Simulation summary

## thortveitite-type nickel diarsenate
r²SCAN+U results
calculated smallest direct gap: 3.64 eV

## NaNi2O4 in R-3m
r²SCAN+rVV10 results
net magnetization: 0.00 μB per atom

## AlB2-type ThAl2
DFT (r2SCAN) results
elastic shear modulus: 64 GPa
Young's modulus of elasticity: 156 GPa

## Sr2IrVO6 in C2/m
DFT (r2SCAN) results
average volume per atom: 11.7 Å3/atom

## Rb2ZnOS in Cmc2_1
DFT (PBE) results
ΔEf: -1.12 eV atom⁻¹

## Pb3(CO3)2F2 in C2
r²SCAN+rVV10 results
average volume per atom: 13.4 Å3/atom

## RbAgO in I4/mmm
DFT (PBEsol) results
crystallographic density Dx: 4.87 g/cm3

## Na2AgHgCl6 in P2_1/c
r²SCAN+rVV10 results
crystallographic density Dx: 3.97 g/cm3
E_compound − E_competing phases: 14 meV per atom
E_coh: 2.68 eV atom⁻¹